When the H–vacancy complex (H_{i}–V_{Si}) in 4H-silicon carbide (Si(h) site, total magnetization 1 μ_B (q = 0) and 2 μ_B (q = -1)) is calculated with HSE06 + one-dimensional multiphonon theory (remark: may be a broken-symmetry spin state; the spin is unsure; other routes probably dominate; such values missed their lab check badly, and real capture can be far faster), the hole capture coefficient C_p at 300 K by direct multiphonon capture, initial charge state -1 is 3e-13 cm³/s and the local Arrhenius activation energy of the cross-section for capturing a hole at charge -1, near 300 K is 0.02 eV.